When the etch step (*O)3Si(OH) + HF(g) → (*O)2SiF(OH) + *OH (HF breaking the Si-O back bond) on α-cristobalite SiO2(101) with 4.9 single silanols per nm² (1.63 nm² cell) is calculated with rev-vdW-DF2//r²SCAN+rVV10 (remark: not checked against measurements), the reactant adsorption energy before reaction (negative means binding) is -0.65 eV, the reaction energy relative to the separated reactants is 0.25 eV and the reaction energy ΔE = E(product) − E(separated reactants), most favorable site found is -0.34 eV. We ran rev-vdW-DF2//r²SCAN+rVV10 on the reaction SiH2Cl2(g) → SiHCl2* + H* (dissociative adsorption) at the two atoms of one dimer (bare Si and bare Si) on clean strained-Si (001) surface (2×1, +3.0% in-plane strain) (2.51 nm² cell) (remark: not checked against measurements) and found that its reactant adsorption energy (negative if bound) is -0.45 eV and its reaction energy from separated reactants to product is -2.23 eV. When the reaction AsH2C(CH3)3(g) → AsHC(CH3)3* + H* (dissociative adsorption) at the two atoms of one dimer (bare Ge and bare Ge) on H/Si(001)-(2×1), H-covered everywhere but the reaction site (2.36 nm² cell) is calculated with HSE06-D3(BJ)//r²SCAN+rVV10 (remark: not checked against measurements), the reactant adsorption energy (negative if bound) is -1.47 eV and the reaction energy from separated reactants to product is -2.29 eV. When the reaction PH3(g) + H* → PH2* + H2(g) (exchange with a surface group; the two bonds swap partners) at a surface Ge atom on H-covered Ge(110) (1.36 nm² cell) is calculated with r²SCAN+rVV10 (remark: not checked against measurements), the reactant adsorption energy (negative if bound) is -0.15 eV, the energy of the separated products relative to the separated reactants is -0.30 eV, the ΔE_rxn from the separated reactants to the adsorbed products, prior to desorption is -0.33 eV and the desorption energy of the gas-phase product is 0.03 eV.